First-principles data

At the PBEsol ΔSCF on HSE06 geometries level, a Si atom (bonded to 4 O at 1.59 to 1.71 Å; 2.3 Å from the defect's centre; 1.5 Å into the amorphous SiO2 from the interface) at interstitial H (charge +1; 3.3 Å into the amorphous SiO2 from the interface) in a stack of m-HfO₂(001)/a-SiO₂ heterostructure (remark: atoms' shifts narrowly missed their lab check; one small model of the interface; the frozen core made Si's shifts 12% too large in test molecules) shows a ΔE_B(Si 2p) relative to the same atom in the defect-free system of 1.33 eV, an initial-state Si 2p binding energy shift relative to the same atom in the defect-free structure of 1.35 eV and a Si 2p ΔBE, final-state part (with defect minus without, same atom) of -0.02 eV.

According to r²SCAN ΔSCF on HSE06 geometries, a Si atom (bonded to 1 H at 1.79 Å and 4 C at 1.89 to 1.93 Å; bonded to the added H; 6.4 Å into the 4H-SiC from the interface at the C face (000-1) of 4H-SiC) at interstitial H (charge -1; 7.0 Å into the 4H-SiC from the interface at the C face (000-1) of 4H-SiC) in a stack of SiO₂ on 4H-SiC(0001) and (000-1) (model 3) (remark: atoms' shifts narrowly missed their lab check; one small model of the interface; the frozen core made Si's shifts 12% too large in test molecules) has a ΔE_B(Si 2p) relative to the same atom in the defect-free system of -0.54 eV.

According to r²SCAN ΔSCF on HSE06 geometries, a Si atom (bonded to 4 O at 1.60 to 1.65 Å; 4.8 Å from the defect's centre; 3.0 Å into the amorphous SiO2 from the interface) at interstitial H (charge +1; 4.8 Å into the amorphous SiO2 from the interface) in a stack of SiO₂ on (001)-oriented Si₀.₇₅Ge₀.₂₅ strained to match the silicon lattice (remark: atoms' shifts narrowly missed their lab check; one small model of the interface; the alloy is an ordered stand-in; the frozen core made Si's shifts 12% too large in test molecules) has a ΔE_B(Si 2p) relative to the same atom in the defect-free system of 0.68 eV.

At the HSE06 ΔSCF level, a Si atom (bonded to 1 O at 1.64 Å and 3 Si at 2.35 to 2.41 Å; bonded to the added O; 1.3 Å into the Si from the interface) at a Si dangling bond (backed by three Si) with added OH (charge 0; 0.1 Å into the Si from the interface) in a stack of model of the nitrided Si(001)–SiO₂ interface (remark: atoms' shifts narrowly missed their lab check; one small model of the interface; the frozen core made Si's shifts 12% too large in test molecules) shows a ΔE_B(Si 2p) relative to the same atom in the defect-free system of 0.64 eV.

According to HSE06 ΔSCF, a Si atom (bonded to 1 H at 1.49 Å, 1 O at 1.68 Å, 1 Si at 2.34 Å and 1 Ge at 2.42 Å; bonded to the added H; 0.3 Å into the Si0.75Ge0.25 from the Si0.75Ge0.25/SiO2 interface at the channel's upper face) at an O vacancy with added H and OH (charge 0; 0.2 Å into the amorphous SiO2 from the Si0.75Ge0.25/SiO2 interface at the channel's upper face) in a stack of HfO₂/SiO₂/strained-Si₀.₇₅Ge₀.₂₅(001) stack (Si in-plane lattice parameter) (remark: atoms' shifts narrowly missed their lab check; one small model of the interface; the alloy is an ordered stand-in; the frozen core made Si's shifts 12% too large in test molecules) has a ΔBE(Si 2p) vs. the interior average of defect-free Si₀.₇₅Ge₀.₂₅ of 1.25 eV.